Simulation summary

Task: estimate the DFT (PBEsol) result for a neutral Cr vacancy (VCr) (site 1 of 4) in AlCr₈HfTa₂ (space group #156) (36-atom cell, from the pure elements).
Answer: formation enthalpy 3.20 eV

Task: estimate the PET-OMat-S (machine-learned potential) result for Sc3Ti3FeBi2 (space group P-62m).
Answer: mean atomic volume 20.7 Å3/atom

Q: What does DFT (r2SCAN) give for a neutral Mo vacancy (VMo) (site 1 of 2) in Mo₃Ta₅ (space group #123) (32-atom cell)?
A: The density of states N(E) averaged over approximately EF ± 0.4 eV is 0.842 states/eV per atom.

Task: estimate the HSEsol result for a neutral Li interstitial defect (Liᵢ) in AtCsMnO₆ (space group #149) (27-atom cell) (remark: doubtful).
Answer: computed largest energy gap near the Fermi level 1.191 eV

Q: What does DFT (PBEsol) give for a (010) slab of PbSSeSn (space group #8) (18.8 Å film)?
A: The γ_surf is 0.38 J m⁻².

Task: estimate the hybrid DFT (HSE06) result for a (010) slab of Cu₂MgSSe₃Si (space group #8) (4.0 Å film).
Answer: computed electronic band gap 3.28 eV

Q: What does DFT (PBEsol) give for substitutional Sn on the Ge site (SnGe) (site 3 of 7) in Ge₇S₃SeTe₃ (space group #1) (1 in 14)?
A: The unit cell dimension a is 3.966 Å, the cell parameter along the b axis is 4.247 Å, the length of lattice vector c is 19.76 Å, the ⟨d⟩ from the doped site to its 6 NNs is 2.955 Å and the lattice volume change on a per-atom basis is 2.004 %.

Task: estimate the PET-MAD-S 1.6 (machine-learned potential) result for substitutional As on the P site (AsP) (site 3 of 3) in Al₂InP₃ (space group #9) (1 in 24).
Answer: energy of substitution 0.19 eV

Q: What does HISS give for substitutional Pd on the Co site (PdCo) in CCoMgY₂ (space group #123) (16.7% Pd)?
A: The density of states N(E) averaged over approximately EF ± 0.4 eV is 0.423 states/eV per atom.

Q: What does DFT (r2SCAN) give for substitutional Ir on the Pt site (IrPt) (next to 3 Pd and 9 Pt) in CuPd₂Pt₆ (space group #187) (16.7% Ir)?
A: The density of states N(E) averaged over approximately EF ± 0.4 eV is 1.209 states/eV per atom.

Q: What does DFT (PBEsol) give for BrF₃K₂Pd (space group #38)?
A: The effective mass of electrons is 1.20 m_e.

Q: What does hybrid DFT (HSE06) give for a (101) slab of AuIr₂Si₂ (space group #139) (3.5 Å film)?
A: The WF is 4.34 eV.

Q: What does PET-OMat-S (machine-learned potential) give for substitutional Pb on the Ag site (PbAg) in silver aluminum telluride (space group #122) (1 in 8)?
A: The energy of substitution is 0.81 eV.

Task: estimate the DFT (PBEsol) result for Al₂₀La₇Pt₂₈Sn (space group #148).
Answer: density of states N(E) averaged over approximately EF ± 0.4 eV 0.312 states/eV per atom

Task: estimate the DFT (r2SCAN) result for WO3 (space group R-3c) (remark: doubtful: two programs disagree under PBEsol).
Answer: length of lattice vector c 13.19 Å, ρ 7.326 g/cm³ and average nearest-neighbor distance 1.906 Å
Experiment gives WO3 (P21/c) a density of 7.16 g/cm³ (specific gravity).

Q: What does DFT (r2SCAN) give for a (11-20) slab of CMoV (space group #156) (5.9 Å film)?
A: The γ_surf is 3.49 J m⁻².

Q: What does DFT (PBEsol) give for In₃Ir₄O₁₄Y (space group #166)?
A: The bulk modulus K is 204 GPa.

Q: What does hybrid DFT (HSE06) give for Er substituting for In in delafossite CuInO2 (space group R-3m) (1 in 7) (remark: doubtful)?
A: The computed largest energy gap near the Fermi level is 1.986 eV and the computed electronic gap between occupied and empty levels is 1.986 eV.

Q: What does rVV10 give for F₂NP (space group #36)?
A: The shear modulus (VRH average) is 8.10 GPa, the E_VRH is 21.02 GPa and the Poisson's ratio (Voigt–Reuss–Hill average) is 0.297.

Q: What does DFT (r2SCAN) give for a neutral Mg vacancy in MgCdZn2O4 (space group P2/m) (32-atom cell, from the pure elements)?
A: The formation enthalpy is 6.68 eV.

Q: What does PET-OMAD-S (machine-learned potential) give for AlAsGa₃N₂P (space group #6)?
A: The bulk modulus K is 111 GPa.

Q: What does rMS-RPBEl give for a slab model of the (110) surface of PtScSn (about 9 Å thick, with Ni for the outermost Pt)?
A: The WF is 3.42 eV.

Q: What does MGGAC give for a (100) slab of OSc₃Sn (space group #127) (12.3 Å film)?
A: The density of states N(E) averaged over approximately EF ± 0.2 eV is 0.766 states/eV per atom.

Task: estimate the DFT (r2SCAN) result for a (100) slab of AcHO₂ (space group #11) (17.3 Å film).
Answer: γ_surf 0.55 J m⁻²

Task: estimate the hybrid DFT (HSE06) result for a slab model of the (001) surface of europium orthovanadate (about 11 Å thick, with Se for the outermost O) (remark: doubtful: the k-mesh, or the interpolation on it, may be too coarse).
Answer: total magnetic moment per atom 1.14 μ_B/atom

Q: What does PBEsol+DMFT give for a neutral Hf-on-vanadium antisite defect (Hf(V)) (next to 3 Se and 3 Te) in Hf₃Se₉TeV₂ (space group #156) (45-atom cell)?
A: The largest paramagnetic-state d-shell local moment at long times is 1.550 μB and the maximum equal-time d-shell moment is 2.295 μB.

Task: estimate the DD-PBE0 result for substitutional Cl on the Te site (ClTe) in BrCoTe (space group #8) (1 in 12) (remark: doubtful: the run may have ended in a false, metastable or unconverged electronic or spin state).
Answer: computed largest energy gap near the Fermi level 0.425 eV and computed electronic gap between occupied and empty levels 0.425 eV

Q: What does DFT (r2SCAN) give for the (001) surface of VPd2NiGe2 (space group P21/m) (7.2 Å film)?
A: The density of states N(E) averaged over approximately EF ± 0.2 eV is 0.410 states/eV per atom, the spin polarization P close to the Fermi level is 7.19 % and the largest local magnetic moment (spin contribution) is 2.299 μB.

Task: estimate the hybrid DFT (HSE06) result for substitutional As on the Sb site (AsSb) in Ge₂SbSc₄ (space group #122) (1 in 4).
Answer: energy of substitution -0.78 eV

Task: estimate the HSE06+D3(BJ) result for Bi substituting for Nb in 1T-NbTe2 (space group P-3m1) (11.1% Bi) (remark: doubtful: the cells may differ in a second way, such as a distortion that only some of them made, so their differences needn't come from the stated change).
Answer: density of states N(E) averaged over approximately EF ± 0.4 eV 0.364 states/eV per atom

Q: What does MACE-MPA-0+D3(BJ) (machine-learned potential) give for CaCoH₆Li (space group #216)?
A: The shear modulus (VRH average) is 33.69 GPa, the E_VRH is 83.44 GPa, the single-crystal elastic constant C11 is 100.8 GPa, the single-crystal elastic constant C12 is 29.29 GPa, the single-crystal elastic constant C44 is 32.39 GPa and the Poisson's ratio (Voigt–Reuss–Hill average) is 0.238.

Q: What does PET-OMat-S (machine-learned potential) give for Pd₈Ru (space group #139)?
A: The heat of formation is 0.05 eV/atom.